{"formula": "ErCe2K3S6", "sg": "No. 12", "xc": "HSE", "remark": "4f levels left out", "calculated band gap [eV]": 2.9}
{"formula": "ZnFe2Hf3", "sg": "No. 123", "xc": "r²SCAN", "remark": "metallic, and in good metals electrons carry most of the heat", "bulk over shear modulus": 2.08, "longitudinal sound speed [km/s]": 4.27, "transverse sound speed [km/s]": 2.31, "mean sound speed [km/s]": 2.58, "Debye temperature [K]": 302, "minimum lattice thermal conductivity [W/(m K)]": 0.77}
{"formula": "SnAu2BaTe4", "sg": "No. 23", "xc": "r2SCAN+rVV10", "field gradient Vzz (Ba) [×10²¹ V/m²]": -3.17, "field gradient's asymmetry (Ba)": 0.81, "quadrupole coupling size (Ba) [MHz]": 18.1, "highest NQR line (Ba) [MHz]": 10.0, "field gradient Vzz (Sn) [×10²¹ V/m²]": -1.12, "field gradient's asymmetry (Sn)": 0.88}
{"formula": "Al10Mn", "sg": "No. 227", "xc": "r²SCAN", "energy of formation [eV per atom]": 0.0}
{"formula": "ScMgRbSe3", "sg": "No. 11", "xc": "r2SCAN+rVV10", "electron density of states mass [m_e]": 1.6, "effective density of conduction states at 300 K [per cm³]": 5.2e+19, "distance to the next conduction band [eV]": 0.28, "hole mass [m_e]": 1.0, "hole density of states mass [m_e]": 1.1, "effective density of valence states at 300 K [per cm³]": 3.1e+19}
{"formula": "TlNa3K2O4", "sg": "No. 58", "xc": "r²SCAN", "field gradient Vzz (Tl) [×10²¹ V/m²]": -13.1, "field gradient's asymmetry (Tl)": 0.98}
{"formula": "Zn3Ag2Ba3", "sg": "No. 63", "xc": "r²SCAN", "electrons per atom (filled shells, Ba 5p)": 6.0, "band centre from the Fermi level (filled shells, Ba 5p) [eV]": -14.21, "electrons per atom (filled shells, Ag 4d)": 9.9, "band centre from the Fermi level (filled shells, Ag 4d) [eV]": -5.09, "electrons per atom (filled shells, Zn 3d)": 10, "band centre from the Fermi level (filled shells, Zn 3d) [eV]": -7.45}
{"formula": "NiCuSe2", "sg": "No. 7", "xc": "r²SCAN", "volume [Å³ per atom]": 17}